Simulation summary

α-AlF3(01-12) at its sixfold site, vacancy left by removing a top Al atom (originally bonded to 6 F) and 3 F, 1.92 nm² cell; HSE06-D3(BJ)//r2SCAN+rVV10 (remark: not checked against measurements); change in energy once the other metal atoms can change sites: -0.40 eV
CuBr(110) facet, vacancy left by removing a top Cu atom (originally bonded to 3 Br) and 1 Br, 1.78 nm² surface cell; ωB97M-V//r2SCAN+rVV10 (remark: not checked against measurements; the whole slab distorted, so it may not be the real surface); change in energy once the other metal atoms can change sites: 0.13 eV